Simulation summary

r2SCAN+rVV10 run on tetragonal ordered Rb1.5K0.5Te (P-4m2, #115) finished: formation enthalpy = -1.2 eV/atom
r2SCAN meta-GGA run on hexagonal CaZnGa (P63/mmc, #194) finished: formation enthalpy = -0.5 eV/atom
r2SCAN meta-GGA run on triclinic La3PdAg (P-1, #2) finished: formation enthalpy = -0.4 eV/atom
r2SCAN+U+rVV10 run on rhombohedral MnIn5Br8 (R3m, #160) finished: formation enthalpy = -0.8 eV/atom
r2SCAN+U+rVV10 run on monoclinic RbV2Br6 (C2/m, #12) finished: formation enthalpy = -1.3 eV/atom
r2SCAN meta-GGA run on rhombohedral NaZrS2 (R-3m, #166) finished: formation enthalpy = -1.7 eV/atom
r2SCAN+rVV10 run on triclinic C14H18Br2N2 (P1, #1) finished: formation enthalpy = -0.1 eV/atom
r2SCAN meta-GGA run on Hf6CuTe2 (P-62m) finished: formation enthalpy = -0.4 eV/atom
r2SCAN+rVV10 run on Ag2AuGeTe4 (I-42m) finished: formation enthalpy = 0.0 eV/atom
r2SCAN meta-GGA run on RbZn2In2F7 (R32) finished: formation enthalpy = -2.3 eV/atom
r2SCAN meta-GGA run on SrSnO3 (C2/m) finished: formation enthalpy = -2.4 eV/atom
r2SCAN meta-GGA run on orthorhombic ordered Sr0.25Ca0.75Ag (Pmm2, #25) finished: formation enthalpy = -0.3 eV/atom